Calculated properties

Calculations on the (110) face of orthorhombic Nb-Re compound NbRe (space group Cmmm) with DFT-r2SCAN yield a surface energy of 3.14 J/m². Calculations on the (0001) face of hexagonal Lu-Cu-Ga compound LuCu2Ga (space group P63/mmc) with DFT-r2SCAN yield a surface energy of 1.46 J/m². With DFT-r2SCAN, we obtain for the (10-12) surface of HfZr3C2 (space group P-3m1) a surface energy of 1.75 J/m². Calculations on the (001) face of monoclinic Ca2MgB2O6 (space group C2/m) with DFT-r2SCAN yield a surface energy of 0.73 J/m². Calculations on the (110) surface of NaInS2 (space group Pna21) with DFT-r2SCAN yield a surface energy of 0.50 J/m². With DFT-r2SCAN, we obtain for the (101) face of tetragonal Li3W2N5 (lithium tungsten nitride) (space group I41) a surface energy of 0.86 J/m². With DFT-r2SCAN, we obtain for the (110) face of full-Heusler SnNbNi2 (treated as non-magnetic) a surface energy of 1.45 J/m². Calculations on the (010) face of monoclinic InLu15O16Se8 (space group Cm) with DFT-r2SCAN yield a surface energy of 1.09 J/m². Calculations on the (114) surface of Hg3BeS4 (space group I-42m) with r2SCAN+rVV10 yield a surface energy of 0.51 J/m². With DFT-r2SCAN, we obtain for the (311) face of C15b Ni4MgY a surface energy of 1.81 J/m². With DFT-r2SCAN, we obtain for the (331) surface of Li2CuSn (space group Fm-3m) a surface energy of 0.54 J/m². With DFT-r2SCAN, we obtain for the (10-1) surface of Ca2YNbO6 (space group P21/c) a surface energy of 1.18 J/m².